(010)-oriented Sr6S5Se surface in C2/m, No. 12, 19.1 Å thick | HSE06 | ionization potential 4.63 eV
NbTeBr3 in P2/c, No. 13, neutral Nb vacancy, 40-atom supercell, elemental reference states | rVV10 | formation energy 3.28 eV
rhombohedral perovskite lanthanum gallium oxide, Be-for-Ga substitution, site fraction 1/6 | r2SCAN | net spin moment of the cell 1 μB | largest spin moment on one atom 0.388 μB
ordered Sn0.5Ge0.4Si0.1 in C2, No. 5, Al-for-Sn substitution (site 4 of 5), site fraction 1/15 | LDA | density of states within about 0.4 eV of the Fermi level 0.145 states/eV per atom
HfSn3S5Se3 in Pm, No. 6, neutral Se vacancy (next to 1 Hf and 2 Sn), 36-atom supercell, elemental reference states | SOGGA11 (remark: doubtful: it includes the strain energy of another functional's geometry) | formation energy 1.56 eV
SrMg6Al2 in P4/mmm, No. 123 | MACE-MPA-0 (machine-learned potential) | volume 24.3 Å³/atom
RbCdIrCl6 in P312, No. 149 | MACE-MPA-0+D3(BJ) (machine-learned potential) | shear modulus (Hill average) 7.34 GPa | Young's modulus (Hill average) 19.13 GPa | elastic constant C11 40.43 GPa | elastic constant C12 21.24 GPa | elastic constant C13 11.16 GPa | elastic constant C33 12.43 GPa
TaW3SSe7 in Cm, No. 8 | GFN1-xTB (tight binding) | density of states within about 0.4 eV of the Fermi level 0.350 states/eV per atom
(101)-oriented WRh2 surface in I41/amd, No. 141, 7.6 Å thick | HSE06 (remark: doubtful: it includes the strain energy of another functional's geometry) | surface energy 3.20 J/m2
L12 Pd3Sn in Pm-3m, No. 221, Mo-for-Pd substitution, site fraction 1/24 | r2SCAN (remark: doubtful: the moment doesn't fit the electron count, so bands are partly filled on this k-mesh) | net spin moment of the cell 3.038 μB | largest spin moment on one atom 1.988 μB
(11-20)-oriented Pt2PdNi4 surface in R3m, No. 160, 4.0 Å thick | r2SCAN | surface energy 2.08 J/m2
Bi2SiO5 in Cmc21 | PBEsol | hole mass (harmonic mean over directions) 1.322 m_e